Simulation summary

rev-vdW-DF2 predicts that rhombohedral lithium zinc oxide (LiZnO) (R-3m) has a density of 3.66 g/cm³ and an energy above competing phases of 181 meV/atom.